First-principles data

compound  symmetry  system  method  remark  result
cubic LiZnGe  F-43m  -  DFT (PBEsol)  -  bulk modulus 56 GPa
cubic Mg3NiO4  Pm-3m  temperature: 300, grain: 20  Boltzmann equation in the hybrid HSE06  without scattering by spins  mean lattice thermal conductivity at 300 K by the Boltzmann equation in HSE06 38.85 W/(m K); lattice thermal conductivity in its worst direction at 300 K by the Boltzmann equation in HSE06 38.85 W/(m K); ratio of the best direction's lattice thermal conductivity to the worst's at 300 K by the Boltzmann equation in HSE06 1.00; mean lattice thermal conductivity in HSE06 at 300 K in grains of 20 nm 10.0 W/(m K)
hexagonal PrCu2Al3  P6/mmm  -  r2SCAN meta-GGA  -  volume 17.2 Å³/atom
monoclinic CdZn3BiSb7  P2_1  temperature: 600, bands: hse06, carriers: electrons, doping: 19  r2SCAN's bands fitted to HSE06's (with spin-orbit coupling)  -  band gap of the bands used, in HSE06 with spin-orbit coupling 0.91 eV
Cd2GeTe4  I-4  temperature: 300  r2SCAN+rVV10  -  lattice thermal conductivity in its best direction at 300 K by the Boltzmann equation in r2SCAN 3.17 W/(m K); mean lattice thermal conductivity with one isotope of each element at 300 K by the Boltzmann equation in r2SCAN 2.73 W/(m K); share of the heat-carrying phonons' scattering that is by four-phonon collisions at 300 K by the Boltzmann equation in r2SCAN 12.5 %; free path beyond which half of the heat is carried at 300 K by the Boltzmann equation in r2SCAN 46.1 nm; lattice thermal conductivity along a at 300 K by the Boltzmann equation in r2SCAN 3.17 W/(m K); lattice thermal conductivity along b at 300 K by the Boltzmann equation in r2SCAN 3.17 W/(m K)
tetragonal NaMnAs  P4/nmm  -  r2SCAN meta-GGA  -  magnetic moment 0.00 μB/atom
trigonal HfMo2O8 (0001) surface  P-3m1  -  r2SCAN meta-GGA  -  ionization potential 9.20 eV
cubic Cu3Ga3Al4  Im-3m  -  r2SCAN meta-GGA  -  magnetic moment 0.00 μB/atom
rhombohedral Hg3O2  R32  -  r2SCAN+D4  -  magnetic moment 0.00 μB/atom
Zr2Nb2C3O  R-3m  -  r2SCAN meta-GGA  -  formation energy -1.29 eV/atom
tetragonal Na4Pd2O  P4/nmm  -  DFT (PBEsol)  -  phonon-limited resistivity at 300 K along the best direction 7.67 μΩ cm; ratio of the highest to the lowest resistivity by direction 25.51; phonon-limited resistivity at 77 K by Ziman's formula 2.32 μΩ cm; rise of the phonon-limited resistivity with temperature at 300 K 0.347 % per K; Drude lifetime of the electrons at 300 K 20.4 fs; plasma energy in PBEsol 4.61 eV
La3Ag3Bi4  I-43d  -  r2SCAN meta-GGA  -  density 9.26 g/cm³; energy above competing phases 45 meV/atom; cohesive energy 3.71 eV/atom
tetragonal Li2BaSiS4 (100) surface  I-42m  -  r2SCAN meta-GGA  -  surface energy 0.50 J/m2
hexagonal Cr3Tc2C4 (20-29) surface  P6_3/mmc  spin-unpolarized  r2SCAN meta-GGA  -  surface energy 3.40 J/m2
orthorhombic SrTaS3  Pnma  start: r²SCAN  G0W0@r2SCAN  -  lifetime of electrons at 2 eV by G0W0 1.4 fs; inelastic mean free path of electrons at 2 eV by G0W0 0.2 nm; lifetime of holes at 2 eV by G0W0 8.9 fs; inelastic mean free path of holes at 2 eV by G0W0 2.2 nm; inelastic mean free path of electrons at 5 eV by G0W0 0.6 nm
orthorhombic BaMgPt2O6 (001) surface  Cmcm  -  r2SCAN meta-GGA  may be polar  surface energy 1.55 J/m2
trigonal Tl2MgNiAl10F36 (10-12) surface  P3m1  -  r2SCAN meta-GGA  -  surface energy 0.82 J/m2
MgNbB4  P6/mmm  spin-orbit: if heavy  anisotropic Eliashberg theory in r2SCAN  -  superconducting temperature by anisotropic Eliashberg theory in r2SCAN, with any correction for spin-orbit coupling 6.0 K
tetragonal PbSe (001) surface  I4_1/amd  -  r2SCAN+rVV10  -  ionization potential 4.55 eV
ThZrGe2NbN7  Cmm2  (221) surface  r2SCAN meta-GGA  may be polar  surface energy 1.34 J/m2
monoclinic MgIn2Te2Se2  C2  -  HSE06 hybrid DFT  -  calculated least direct gap 1.90 eV
orthorhombic Ni4SiB (114) surface  Pnma  spin-unpolarized  r2SCAN meta-GGA  -  surface energy 2.05 J/m2
monoclinic MgCdZn2Te4  Pm  carriers: both  HSE06 with spin-orbit coupling where it matters, over all directions  -  electron effective mass 0.14 m_e
trigonal BeNiO2  P3m1  -  r2SCAN+U  -  largest atomic moment 1.62 μB; magnetisation 0.00 T; lead of parallel spins over the best other order -4 meV per magnetic atom